| Compound | Space group | System | experiment | Theory | Remark | Result |
|---|---|---|---|---|---|---|
| Mo2GaC | P-6m2 | - | - | PBEsol | - | polycrystalline longitudinal elastic wave velocity v$_l$ 6.750 km s⁻¹; aggregate shear-wave velocity V$_S$ 3.822 km s⁻¹; θ$_D$ from the mean sound velocity 540.9 K |
| AgRhS$_2$ | R-3m, rhombohedral | - | - | PBEsol | - | formation enthalpy -0.4 eV atom⁻¹ |
| HfThSi$_2$O$_8$ | I-4m2, tetragonal | - | - | r2SCAN | - | m$_e$* 1.85 m_e |
| Rb$_2$Li$_2$TeSe | Imma, orthorhombic | -1% uniaxial strain along [001] | - | r2SCAN | without LO-TO splitting | ω$_{max}$(Γ) 339 cm⁻¹ |
| CsRbCa2As2 | P4mm | - | - | PET-OMat-S (machine-learned potential) | without LO-TO splitting | ω$_{max}$(Γ) 208 cm⁻¹ |
| Na3TaSe4 | I-42m | - | - | TASK | doubtful | m$_e$* 1.92 m_e |
| V$_2$AuCu | P4/mmm, tetragonal | - | - | HSE06 | - | atomic volume 14 Å³/atom |
| Al$_5$P$_2$As$_2$Bi | R3m, rhombohedral | -1.5% biaxial strain in the (0001) plane | - | HSE06 | - | strain energy per atom 5.518 meV atom⁻¹; mean in-plane stress σ$_∥$ (positive = tensile) -2.456 GPa |
| Ag$_2$CdGeTe$_2$Se$_2$ | C2, monoclinic | -1.5% biaxial strain in the (100) plane | - | PBEsol | doubtful: the gap is so narrow that the bands may be crossed or inverted | calculated minimum direct band gap 0.065 eV |
| ScZrRuCu | P4mm, tetragonal | - | - | MACE-MPA-0 (machine-learned potential) | - | B$_0$ 115 GPa |
| Ag$_2$CdSiSe$_3$Te | Cm, monoclinic | +3% biaxial strain in the (100) plane | - | r2SCAN | - | calculated band-gap energy 0.6 eV |
| NaAgLiRhH$_6$ | F-43m, cubic | - | - | LDA | - | m$_e$* 0.83 m_e |
| Zr2TeS | Pmc21 | - | - | PBEsol | - | aggregate shear-wave velocity V$_S$ 2.612 km s⁻¹; θ$_D$ from the mean sound velocity 311.3 K |
| SrSnS2 | R-3m | - | - | TASK | - | m$_e$* 0.35 m_e |
| half-Heusler LiZnAs | - | +1% uniaxial strain along [110] | unstrained LiZnAs (F-43m): band gap 1.51 eV | M11 | - | calculated band-gap energy 5.6 eV |
| ZrVRu$_2$ | P4/mmm, tetragonal | - | - | HSE12s | - | atomic volume 16 Å³/atom |